| Compound | Symmetry | Method | Average net Bader charge per Sc atom [e] | Average net Bader charge per V atom [e] | Average net Bader charge per Si atom [e] |
|---|---|---|---|---|---|
| Sc1 Si1 V1 | Pnma | r2SCAN meta-GGA | 1.50 | 0.48 | -1.98 |